When the reaction 20 Mo(s) + MoCp2Cl2(g) → MoCl2(s) + 10 Mo2C(s) + 5 H2(g) is calculated with rev-vdW-DF2 (remark: this method missed its lab check, putting depositions too far uphill), the electronic reaction energy is -7.60 eV, the reaction free energy with each gas at 1 bar (200 °C) is -10.96 eV, the reaction free energy with each gas at 1 bar (300 °C) is -11.37 eV and the reaction free energy with each gas at 1 bar (400 °C) is -11.82 eV.